When HfP2Se7 in P1 is calculated with r2SCAN+rVV10, the mean atomic volume is 26.5 A^3/atom.

We ran r2SCAN+rVV10 on VMn3Te4 in P63/mmc and found that its ΔE_f is -0.57 eV atom⁻¹.

We ran r2SCAN on Ge2TcO6 in P-31m and found that its compression modulus is 251 GPa.

When Al3Mn5Li2 in R-3m is calculated with r2SCAN, the density ρ is 4.29 g/cm3, the formation energy with respect to competing phases is 66 meV/atom, the energy of cohesion is 3.15 eV atom⁻¹ and the density of states at the Fermi level is 0.31 per eV per atom.

We ran r2SCAN on HgCaO2 in R-3m (spin polarisation off) and found that its mean atomic volume is 17.2 A^3/atom.

We ran r2SCAN+rVV10 on Hg3Cd4Te6I2 in Cm and found that its compression modulus is 27 GPa.

When ZnCr3 in Pm-3n is calculated with r2SCAN, the ΔE_f is 0.11 eV atom⁻¹.

We ran r2SCAN+U on Fe2Ca3Si4O14 in C2/c and found that its ΔE_f is -2.94 eV atom⁻¹.

We ran r2SCAN on LiInSe2 in P-4m2 and found that its mean atomic volume is 26.1 A^3/atom.

We ran r2SCAN on magnesium selenide in I-43d and found that its net magnetic moment μ is 0.00 μ_B/atom.

We ran r2SCAN+DMFT at 600 K with a fixed double counting, paramagnetic on Ti6NiNa2N9 in C2/m (double counting: fixed, bands: r2scan, kelvin: 600) and found that its E_g (DMFT, paramagnetic) is 0.0 eV, its max. long-lived local moment m_z (DMFT, PM phase) is 0.55 μB and its largest equal-time local moment ⟨m_z²⟩^(1/2) from dynamical mean-field theory (DMFT) is 1.33 μB.

When AlNbTi4 in Pmma is calculated with r2SCAN, the mean atomic volume is 17.0 A^3/atom.